Simulation summary

- MgGeP$_2$ (P3m1): GGA-PBEsol (remark: doubtful) near-Fermi-level density of states (DOS, window half-width ≈ 0.2 eV) 0.213 states/eV per atom
- LiAlSi (P4/nmm): PET-OMAD-S (machine-learned potential) ΔE$_f$ -0.16 eV atom⁻¹